Simulation summary

## corundum-type In2O3 (space group R-3c), +1.2% biaxial strain in the (0001) plane
DFT (PBE) results
electron effective mass: 0.13 electron masses
experimental value: unstrained In2O3 (Ia-3): electron mass = 0.3 m_e (density-of-states)

## cubic ScTe (space group #225), with the lattice vectors of ScSe
DFT (PBEsol) results
density of states within about 0.2 eV of the Fermi level: 0.513 states/eV per atom
mean Fermi velocity: 7.315 10⁵ m/s

## monoclinic TaNbP2 (space group #7), (001) plane strained biaxially by +3%, remaining dimensions unchanged
SevenNet-l3i5 (machine-learned potential) results
energy relative to the unstrained cell: 44.49 meV/atom
mean in-plane stress, positive in tension: 13.87 GPa

## tetragonal WO3 (space group #113)
DFT-LDA results
remark: doubtful
hole mass (harmonic mean over directions): 1.589 m_e

## theta-Al2Cu (space group #140), (001) plane strained biaxially by +3%, remaining dimensions unchanged
optB86b-vdW results
remark: doubtful: the k-mesh, or the interpolation on it, may be too coarse
density of states within about 0.2 eV of the Fermi level: 0.335 states/eV per atom

## Li2CoTiO4 (space group C2/m)
DFT (PBE) results
magnetic moment: 0.4 μB per atom

## CuAlTi2O6 (space group R3), -2.25% biaxial strain in the (0001) plane, other dimensions held
DFT (PBEsol) results
remark: doubtful
mean electronic relative permittivity: 9.901
long-wavelength refractive index (mean over directions): 3.147

## tetragonal Mn2HgTe3 (space group #119), spin-paired calculation
DFT (PBEsol) results
volume: 26 Å³ per atom

## Nd2CoO4 (space group I4/mmm)
rigid-ion Morse (force field) results
volume: 14 Å³ per atom

## HfNBr, two-dimensional crystal, biaxial strain ε∥ = +2%
DFT (PBEsol) results
ionization energy: 6.2 eV

## CuCo2Pd (space group P4mm)
SevenNet-0 (machine-learned potential) results
lowest optical phonon at the zone centre (negative if imaginary): 107.6 cm⁻¹

## MgHg2PAs (space group P3m1)
DFT-LDA results
formation energy: 0.0 eV per atom

## Pd2InP (space group Pmn21)
DFT-LDA results
remark: doubtful: it includes the strain energy of another functional's geometry
formation energy: -0.5 eV per atom

## hexagonal Zr3Al3C5 (space group #194)
DFT (PBE) results
remark: doubtful: it includes the strain energy of another functional's geometry
formation energy: -0.6 eV per atom

## CaInNH2 (space group P-6m2)
PBE+D3(BJ) results
electron effective mass: 0.11 electron masses

## hexagonal Na3As (space group #194)
CHGNet 0.3.0 (machine-learned potential) results
shear modulus (Hill average): 5.55 GPa
Young's modulus (Hill average): 15.10 GPa
elastic constant C11: 27.43 GPa
elastic constant C12: 19.94 GPa
elastic constant C13: 7.07 GPa
elastic constant C33: 37.72 GPa